Simulation summary

compound & space group & case & theory & remark & change in the rigid work of separation per Hf atom (from the pure crystal's) [eV] & peak traction (in rigid separation, estimated at r2SCAN's peak opening) [GPa] & relative change in the peak traction (from the pure crystal's, estimated at r2SCAN's peak opening) [%] \\
\hline
aluminium (Al) & Fm$\bar{3}$m, #225 & cleavage fracture on a (111) plane decorated with Hf_Al substitutional defects, Hf areal density 3.63 nm⁻², i.e. 1 per 4 in-plane primitive cells, uncharged cell, interlayer spacing 2.30 Å at the cut & r²SCAN+rVV10 on r²SCAN geometries & not checked against measurements & 0.44 & 15.2 & 8.4 \\